First-principles data

According to DFT (PBE), a Ni-for-Cu substitution (NiCu) in orthorhombic silver copper sulfide [Cmcm] (site fraction 1/8) has a substitution energy of 0.2 eV. At the MACE-MPA-0 (machine-learned potential) level, monoclinic ordered Ga0.6Al0.4P0.8As0.2 [Cm] shows an elastic Debye temperature of 411.9 K. According to DFT (PBEsol), neutral Te on the Cu site (TeCu) in trigonal copper aluminum telluride [P-3m1] (36 atoms/cell) has a mean outward shift of the defect site's first shell of neighbours of 0.174 Å and a largest shift of a host atom of 0.232 Å. At the PET-OMat-S (machine-learned potential) level, the (10-10) surface of α-MnTe [P63/mmc] (14.6 Å film) (remark: not the ground state) shows a surface energy of 0.4 J/m2.